Simulation summary

With r2SCAN meta-GGA, we obtain for rhombohedral V2O3 an E_form of -2.7 eV/atom. When it is measured, the formation enthalpy is -1213 kJ/mol (298 K).
Calculations on IrCuO4 (I41md) with HISS yield a calculated Eg of 0.0 eV.
Calculations on O substituting for N in Co3CdN (Pm-3m) (1 in 7) with r2SCAN meta-GGA (remark: doubtful: the cells may differ in a second way, such as a distortion that only some of them made, so their differences needn't come from the stated change) yield a volumetric strain based on volume per atom of 1.590 %.
Calculations on a neutral hafnium vacancy defect (Vac_Hf) in tetragonal HfRu2FeC (P4/mmm, no. 123) (30-atom cell) with r2SCAN meta-GGA yield a density of states N(E) averaged over approximately EF ± 0.4 eV of 0.587 states/eV per atom, a near-EF spin polarization of -22.79 %, a net μ_spin per cell of 15.6 μB and a maximum local spin moment of 2.479 μB.